Simulation summary

| Compound | Symmetry | Method | Result | expt. |
|---|---|---|---|---|
| trigonal RbNbMoO6 | P3, No. 143 | r2SCAN shifted to the HSE06 gap | ordinary refractive index at 589 nm 2.12; refractive index for 589 nm light polarised parallel to the c-axis 1.85 | - |
| triclinic C11H9CeN2O7 | P-1, No. 2 | r2SCAN+rVV10 shifted to the HSE06 gap | refractive index at 589 nm in a direction 17° from the b axis 1.54; principal refractive index at 589 nm (32° from a) 1.72; n at 589 nm along the indicatrix axis 35° from the crystallographic c axis 1.85 | - |
| monoclinic CsCaCuBr4 | P21/m, No. 11 | r2SCAN+rVV10 shifted to the HSE06 gap | n (E ∥ b, λ = 589 nm) 1.84; n at 589 nm along the indicatrix axis 20° from the crystallographic c axis 1.86; principal refractive index at 589 nm (39° from a) 1.88 | - |
| hexagonal Eu7Cl2F12 | P-6, No. 174 | r2SCAN shifted to the HSE06 gap | ordinary refractive index at 589 nm 1.76; refractive index for 589 nm light polarised parallel to the c-axis 1.77 | - |
| orthorhombic MgScInSe3 | Cmcm, No. 63 | r2SCAN+rVV10 shifted to the HSE06 gap | refractive index along the a axis at 589 nm 3.27; n (E ∥ b, λ = 589 nm) 3.38; refractive index for 589 nm light polarised parallel to the c-axis 3.23 | - |
| monoclinic ordered MnBr1.5Cl0.5 | C2/m, No. 12 | r2SCAN+U+rVV10 shifted to the HSE06 gap | index of refraction for 589 nm light polarized perpendicular to the bc-plane 1.92; refractive index for 589 nm light polarised parallel to the c-axis 1.97; n (E ∥ b, λ = 589 nm) 1.97 | - |
| orthorhombic Ra2YV3O8 | Cmmm, No. 65 | r2SCAN+U shifted to the HSE06 gap | refractive index along the a axis at 589 nm 2.30; n (E ∥ b, λ = 589 nm) 2.29; refractive index for 589 nm light polarised parallel to the c-axis 2.34 | - |
| monoclinic Li4PtIrO6 | C2, No. 5 | r2SCAN shifted to the HSE06 gap | n (E ∥ b, λ = 589 nm) 0.94; principal refractive index at 589 nm (32° from a) 2.14; n at 589 nm along the indicatrix axis 52° from the crystallographic c axis 2.55 | - |
| MnO2 | P63mc | r2SCAN+U+rVV10 shifted to the HSE06 gap | ordinary refractive index at 589 nm 2.82; refractive index for 589 nm light polarised parallel to the c-axis 2.23 | MnO2 (phase not stated): refractive index 2.25 (at 589 nm), refractive index 2.4 |
| monoclinic Cs2Mg(SCN)4·2H2O | C2/c, No. 15 | r2SCAN+rVV10 shifted to the HSE06 gap | n at 589 nm along the indicatrix axis 23° from the crystallographic c axis 1.64; n (E ∥ b, λ = 589 nm) 1.92; principal refractive index at 589 nm (20° from a) 1.99 | - |
| monoclinic C2H7N4O5PZn | P21/c, No. 14 | r2SCAN+rVV10 shifted to the HSE06 gap | n at 589 nm along the indicatrix axis 40° from the crystallographic c axis 1.63; n (E ∥ b, λ = 589 nm) 1.67; principal refractive index at 589 nm (33° from a) 1.75 | - |
| RbLiNpCl6 | P-31c | r2SCAN+rVV10 shifted to the HSE06 gap | ordinary refractive index at 589 nm 1.68; refractive index for 589 nm light polarised parallel to the c-axis 1.67 | - |
| Pb4GeTe5 | I4 | r2SCAN+rVV10 shifted to the HSE06 gap | ordinary refractive index at 589 nm 6.78; refractive index for 589 nm light polarised parallel to the c-axis 7.15 | - |
| triclinic Li2Mg2Si4O11 | P-1, No. 2 | r2SCAN shifted to the HSE06 gap | principal refractive index at 589 nm (29° from a) 1.60; refractive index at 589 nm in a direction 44° from the b axis 1.60; refractive index at 589 nm in a direction 48° from the b axis 1.61 | - |
| rhombohedral LaAgTeSe | R-3m, No. 166 | r2SCAN+rVV10 shifted to the HSE06 gap | ordinary refractive index at 589 nm 3.26; refractive index for 589 nm light polarised parallel to the c-axis 3.14 | - |
| rhombohedral Rb2NpNb3O12 | R-3m, No. 166 | r2SCAN shifted to the HSE06 gap + spin-orbit coupling | ordinary refractive index at 589 nm 2.22; refractive index for 589 nm light polarised parallel to the c-axis 2.18 | - |
| monoclinic ordered Rb1.5Na0.5PaTe3 | C2/m, No. 12 | r2SCAN+rVV10 shifted to the HSE06 gap | index of refraction at 589 nm for light polarized perpendicular to the ab-plane 2.27; n (E ∥ b, λ = 589 nm) 2.41; refractive index along the a axis at 589 nm 2.41 | - |
| trigonal Cs3K2PuF9 | P-3m1, No. 164 | r2SCAN shifted to the HSE06 gap | ordinary refractive index at 589 nm 1.45; refractive index for 589 nm light polarised parallel to the c-axis 1.47 | - |
| rhombohedral TlYCl6 | R-3, No. 148 | r2SCAN+rVV10 shifted to the HSE06 gap | ordinary refractive index at 589 nm 2.04; refractive index for 589 nm light polarised parallel to the c-axis 2.05 | - |
| orthorhombic CsCu3Sc2S5 | Cmcm, No. 63 | r2SCAN shifted to the HSE06 gap | refractive index along the a axis at 589 nm 3.02; n (E ∥ b, λ = 589 nm) 3.05; refractive index for 589 nm light polarised parallel to the c-axis 3.21 | - |
| rhombohedral SrSnF6 | R-3m, No. 166 | r2SCAN shifted to the HSE06 gap | ordinary refractive index at 589 nm 1.48; refractive index for 589 nm light polarised parallel to the c-axis 1.51 | - |
| orthorhombic BaI2 | Pnma | r2SCAN+rVV10 shifted to the HSE06 gap | refractive index along the a axis at 589 nm 2.10; n (E ∥ b, λ = 589 nm) 2.11; refractive index for 589 nm light polarised parallel to the c-axis 2.12 | - |
| NaPHSe3 | C2/m | r2SCAN shifted to the HSE06 gap | n (E ∥ b, λ = 589 nm) 2.53; n at 589 nm along the indicatrix axis 42° from the crystallographic c axis 2.67; principal refractive index at 589 nm (16° from a) 2.74 | - |
| monoclinic Li3Ce2TiSe6 | C2/m, No. 12 | r2SCAN shifted to the HSE06 gap | n at 589 nm along the indicatrix axis 32° from the crystallographic c axis 2.36; n (E ∥ b, λ = 589 nm) 2.51; principal refractive index at 589 nm (43° from a) 2.54 | - |
| tetragonal BaY2MnS5 | I4/mcm, No. 140 | r2SCAN shifted to the HSE06 gap | ordinary refractive index at 589 nm 2.74; refractive index for 589 nm light polarised parallel to the c-axis 2.80 | - |
| monoclinic LiPtBr4 | P21/c, No. 14 | r2SCAN+rVV10 shifted to the HSE06 gap | n (E ∥ b, λ = 589 nm) 1.79; refractive index (589 nm, nearly ⊥ ab plane) 2.54; principal refractive index at 589 nm (3° from a) 2.65 | - |
| rhombohedral Ba3Mo2O6N2 | R-3m, No. 166 | r2SCAN shifted to the HSE06 gap | ordinary refractive index at 589 nm 2.03; refractive index for 589 nm light polarised parallel to the c-axis 2.30 | - |
| orthorhombic Cs2LiNd(BO3)2 | Pbcm, No. 57 | r2SCAN shifted to the HSE06 gap | refractive index along the a axis at 589 nm 1.75; n (E ∥ b, λ = 589 nm) 1.73; refractive index for 589 nm light polarised parallel to the c-axis 1.73 | - |
| tetragonal CsNaHgSe | P4/nmm, No. 129 | r2SCAN+rVV10 shifted to the HSE06 gap | ordinary refractive index at 589 nm 2.36; refractive index for 589 nm light polarised parallel to the c-axis 2.31 | - |
| monoclinic SrCaMnGaO5 | C2, No. 5 | r2SCAN+U shifted to the HSE06 gap | index of refraction for 589 nm light polarized perpendicular to the bc-plane 1.91; n (E ∥ b, λ = 589 nm) 2.02; refractive index for 589 nm light polarised parallel to the c-axis 2.04 | - |
| trigonal MnIn(BF4)2 | P-3m1, No. 164 | r2SCAN+U shifted to the HSE06 gap | ordinary refractive index at 589 nm 1.53; refractive index for 589 nm light polarised parallel to the c-axis 0.99 | - |
| RbK3Mg2Sn2 | Pm | r2SCAN shifted to the HSE06 gap | principal refractive index at 589 nm (46° from a) 3.91; n at 589 nm along the indicatrix axis 33° from the crystallographic c axis 2.38; n (E ∥ b, λ = 589 nm) 3.69 | - |